rigid-ion Morse (force field) gives MgSiO3(001) in No. 12 (5.5-Å-thick slab) a surface energy of 1.39 J/m².

PET-OMat-S (machine-learned potential) gives the (100) surface of HfZrN in Pmn21 (8.2 Å film) a surface energy of 2.10 J/m².